DFT results

Ni6Zn2N in P4/mmm, Co substituting for Zn, 1 in 8 by DFT (PBEsol) → average DOS within approximately ±0.4 eV of the Fermi level 0.820 states/eV per atom, spin polarisation of the electronic states near the Fermi level -20.82 %, total magnetization of the cell 4.907 μ_B, largest single-site spin moment (m_max) 1.977 μ_B
(100)-oriented SnTiZr surface in I4/mmm, 5.9 Å thin film by DFT (PBEsol) (remark: doubtful) → largest single-site spin moment (m_max) 1.004 μ_B
Au₅Ba₂SbAs₂ in P-4m2 by DFT (PBEsol) → cell volume per atom 24.6 Å³ per atom
AgCoMo₆ in Pm-3 by hybrid DFT (HSE06) → average DOS within approximately ±0.4 eV of the Fermi level 0.538 states/eV per atom, spin polarisation of the electronic states near the Fermi level -0.66 %, largest single-site spin moment (m_max) 2.362 μ_B
(11-20)-oriented MoW₂TaP₄ surface in P-6m2, 4.8 Å thin film by optB88-vdW → calculated band-gap energy 0.00 eV
(110)-oriented ZnPd₂V surface in P4/mmm, 3.9 Å thin film by DFT (r2SCAN) → average DOS within approximately ±0.2 eV of the Fermi level 1.109 states/eV per atom
Heusler GaCo₂Fe, Ru_{Fe}, 1 in every 8 substituted by DFT (PBEsol) → average DOS within approximately ±0.4 eV of the Fermi level 0.532 states/eV per atom, spin polarisation of the electronic states near the Fermi level -15.11 %, total magnetization of the cell 39.56 μ_B, largest single-site spin moment (m_max) 2.771 μ_B
GaAlGe₂Se₂ in P2/m by r2SCAN+rVV10 → cell volume per atom 24.2 Å³ per atom